compound, space group, system, theory, remark, result
"Si0.5Ge0.5(100), with OH on each dimer's Si and H on its Ge, on alternate sides of the row", -, "etch step (*GeH)(*Si)2Si(OH) + HF(g) + H2O(g) → (*GeH)(*Si)SiF(OH) + *SiH + H2O(g) (HF breaking the Si-Si back bond, with H2O as the proton's relay), at the Si that starts bonded to O at 1.66, Si at 2.35, Si at 2.36 and Ge at 2.47 Å, whose 2.35 Å bond breaks, 1.22 nm² cell", r²SCAN+rVV10, this method missed its lab check on barriers; one random arrangement of the alloy; other bonds change too, "activation barrier relative to the adsorbed reactants 1.49 eV; transition-state energy minus the sum of the isolated reactant energies 0.15 eV; E(TS) − E(adsorbed products) 1.47 eV; overall Ea (max. rise from any state to a later one, incl. desorption) 1.49 eV"
4H-SiC, -, "Cl dopant on a C site adjacent to a vanadium dopant on a Si site, 4H polytype, charge -1, spin 3/2, on the hexagonal site of C and the hexagonal site of Si, about Cs symmetry, nucleus: C with 4 Si at 1.87 to 1.89 Å, 3.3 Å from the atom with the most spin", r²SCAN on HSE06 geometries, -, Voronoi spin population of the atom 0.032 electrons
unpassivated clean GaN(11-20) surface, -, "neutral Ca atom on Ga's site, periodic surface cell, 1.14 nm²", r²SCAN+rVV10, -, "Bader charge of Ca in the second atomic layer 1.46 e; QTAIM charge of the Ca atom in the third atomic layer 1.45 e; net Bader charge on the Ca atom, fourth atomic layer 1.45 e; net Bader charge of the calcium atom in the fifth atomic layer 1.45 e"
alpha-quartz SiO2, "P3221, No. 154", "C dopant on a Si site adjacent to a H interstitial defect, net spin moment: 1 μB for charge 0, 0 μB for charge -1, metastable defect configuration for charge 0", HSE06, one charge is never the lowest (negative U); such values missed their lab check, "E(q = 0, Req of q = -1) − E(q = 0, Req of q = 0) 2.29 eV; Huang–Rhys factor in charge state 0, starting from the geometry of charge state -1 20; effective vibrational energy ħΩ of the charge 0 state along the 0/-1 configuration coordinate 116 meV; E(q = -1, Req of q = 0) − E(q = -1, Req of q = -1) 2.99 eV; Huang–Rhys factor in charge state -1, starting from the geometry of charge state 0 30; effective vibrational energy ħΩ of the charge -1 state along the 0/-1 configuration coordinate 98 meV"
"Ru(0001), with a quarter layer of O in hcp hollows (2×2)", -, "Ge atom (bonded to 4 Cl) of intact adsorbed GeCl4, coverage 0.99 per nm²", r²SCAN+rVV10, "at best metastable, as a reacted form is lower", smallest bond length d(Ge–Cl) 2.12 Å; length of the longest germanium–chlorine bond 2.20 Å; z − z(top heavy atom of the adsorbate-free surface) 2.7 Å
amorphous Ga-Zn mixed oxide with a molar Ga-to-Zn ratio of 1:2, -, "O atom (neighbours Ga at 1.82 Å (which has 4 O), Ga at 1.82 Å (4 O), Zn at 1.93 Å (4 O)), pristine, quenched model 6, 1 eV broadening, energies calibrated against the measured ZnO peak", r²SCAN with a full core hole, such values missed their lab check; a learned potential made the glass, O K-edge absorption onset at a cross section of 0.25 Mb 533.03 eV; O K-edge XAS centroid (528–548 eV) 539.13 eV; O K-edge XAS peak position (1st of 2 peaks) 534.9 eV; O K-edge photoabsorption peak location (no. 2 of 2) 536.4 eV
"Na/AlN(10-10) (single adatom, bare surface)", -, -, r²SCAN+rVV10, -, "adatom–N bond length (shortest) at the most stable site 2.50 Å; adsorption height at the most stable site, measured from the clean surface's topmost atom 1.90 Å; Bader charge q in the most favorable site 0.81 e; adatom local spin magnetic moment, magnitude, by Hirshfeld analysis at the energetically most favorable site 0.22 Bohr magnetons"
otherwise clean Si0.25Ge0.75(001)-2×1, -, "band of the bend of SiH bonded to three Ge (2 modes per cell) at the reacting site before the step H* + H* → H2(g) (at neighbouring atoms of two dimers in one row (Si-H and Si-H)), supercell cross-section 2.5 nm²", r²SCAN+rVV10, not checked against measurements, infrared band strength per cell for out-of-plane polarisation 0.1 km/mol